Calculated properties

r2SCAN+U run on MgFe2O5 [Cmcm] finished: convex hull distance ΔE_hull = 156 meV atom⁻¹, density ρ = 4.07 g/cm³
r2SCAN+rVV10 run on La3CoBi [Pm-3m] finished: unscreened free-carrier plasma energy ħω_p = 2.68 eV, position of the lowest plasmon resonance = 9.72 eV, opaque-surface solar absorptance α_sol = 47 %, T_lum (film thickness 10 nm) = 30 %, average interband ε₂ between 800 and 2500 nm = 34
r²SCAN run on Pd7Bi2SbAs2 [I4/mmm] finished: volume-normalised absorption cross-section of a small spherical particle in water over 400–700 nm = 18 μm²/μm³, volume-normalised absorption cross-section of a small spherical particle in water over 700–1350 nm = 3.8 μm²/μm³
r²SCAN run on K2TiF8 [C2/m] finished: heat of formation = -2.88 eV atom⁻¹